The (010) face of Mn2Ag2AlS6 in No. 12 (5.1-Å-thick slab) was studied in DFT (r2SCAN), where its work function equals 5.48 eV.
A neutral Zn vacancy (site 3 of 4) in HfTi3Zn8 in P3m1 (36-atom cell, from the pure elements) was studied in DFT (r2SCAN), where its formation energy equals 1.78 eV.
Na substituting for Li in LiLuNiGe in F-43m (1 in 8) was studied in hybrid DFT (HSE06), where its computed gap between filled and empty levels equals 0.719 eV.
Within PET-OMat-S (machine-learned potential), neutral interstitial Nb in Ta2Nb3C4 in No. 12 (pure-element reservoirs, 27-atom supercell) is found to have a formation energy of 6.72 eV.
Within rev-vdW-DF2, Ni substituting for Nb in 1T-NbS2 in P-3m1 (1 in 9) is found to have a density of states within about 0.4 eV of the Fermi level of 0.511 states/eV per atom.
An Ag-for-Mn substitution in a sheet of Ca2MnI6 (substituted fraction x = 1/4) was studied in DFT (r2SCAN), where its work function equals 6.42 eV.
Within DFT-LDA, a neutral As vacancy (site 2 of 2) in YScAs2O8 in No. 119 (36 atoms per supercell) is found to have a net spin moment of the cell of 1 μB and a largest spin moment on one atom of 0.307 μB.
Within HSEsol, Ni substituting for Pd (site 2 of 3) in Ba2Pd4SnSb3 in C222 (1 in 12) is found to have a density of states within about 0.4 eV of the Fermi level of 0.416 states/eV per atom.
A neutral U vacancy in UOTe in No. 129 (pure-element reservoirs, 24-atom supercell) was studied in hybrid DFT (HSE06) (remark: doubtful: it includes the strain energy of another functional's geometry), where its formation energy equals 7.66 eV.
Within DFT (r2SCAN), the (11-20) surface of CaPtAl2 in R3m (8.6 Å film) is found to have a mean distance to the nearest neighbour of 2.597 Å, a distance between the film's outermost nuclei of 6.918 Å and a shortest distance between two atoms of 2.462 Å.
Ta3W5 in No. 123 was studied in r2SCAN+SOC (remark: doubtful: it includes the strain energy of another functional's geometry), where its formation energy equals -0.11 eV per atom.
A neutral C vacancy in Mn2Zr2CGe2 in No. 139 (pure-element reservoirs, 35-atom supercell) was studied in DFT (PBEsol), where its formation energy equals 0.74 eV.